crystal, space group, system, functional, remark, EA [eV]
TiS3, P21/m, "sheet, 2 layers", DFT (LDA), -, 5.4
Ga4AlAs5(11-20) surface, "Cm, monoclinic", thickness t = 6.0 Å, DFT-r2SCAN, -, 4.8
SnGe3Se2Te2(010) surface, "Cm, monoclinic", thickness t = 6.2 Å, DFT-PBEsol, -, 4.2
Ga5P4As(010) surface, "Cm, monoclinic", thickness t = 3.9 Å, HSE06@PBE, -, 3.4
BaSnF4, "P4/nmm, tetragonal", "2D slab, 2 layers thick", DFT-HSE06, -, 1.9
CaH2(110) surface, "Fm-3m, cubic", thickness t = 11.4 Å, DFT (LDA), -, 2.7
Sn2GeS2Se4, "Cm, monoclinic", "2D slab, 2 layers thick", HSE06@PBE, doubtful, 5.2
AgBiOCl2, "Cmcm, orthorhombic", "2D slab, 2 layers thick", r²SCAN+D3(BJ), "doubtful: the cells may differ in a second way, such as a distortion that only some of them made, so their differences needn't come from the stated change", 3.7